{"formula": "Hf3Zr2Mn", "sg": "Cmmm", "xc": "DFT (r2SCAN)", "remark": "metallic, and in good metals electrons carry most of the heat", "bulk over shear modulus": 2.04, "longitudinal sound speed [km/s]": 4.27, "transverse sound speed [km/s]": 2.33, "mean sound speed [km/s]": 2.60, "Debye temperature [K]": 282, "minimum lattice thermal conductivity [W/(m K)]": 0.66}
{"formula": "tetragonal Ta3VMo4", "sg": "P4/mmm", "xc": "DFT (r2SCAN)", "nearest neighbours (V–Mo) [Å]": 2.70, "nearest neighbours (Ta–Mo) [Å]": 2.77}